Simulation summary

## HfZr3C2N2 (Cmmm), 1 + 1 superlattice
rSCAN results
N(E) within ~0.4 eV of E$_F$: 0.239 states/eV per atom

## Nb$_6$InPt (Pm$\bar{3}$), SL with (m, n) = (1, 1)
DFT-PBEsol results
N(E) within ~0.4 eV of E$_F$: 1.130 states/eV per atom

## SnBiSbTe$_4$, 2D slab, two stacked monolayers, same orientation, tellurium above deeper-lying tellurium
DFT (LDA) results
adhesion energy between the two layers: 0.351 J/m2

## CaMgAsI (Pmm2)
HSE06@PBE results
calculated bandgap: 1.79 eV